| Crystal | Space group | Method | Largest long-lived d-shell local moment in the paramagnetic state [μB] | Largest instantaneous d-shell moment m_inst [μB] | Mass enhancement m*/m |
|---|---|---|---|---|---|
| CoPtSe4 | C2/m | PBEsol+DMFT | 0.080 | 1.343 | 1.117 |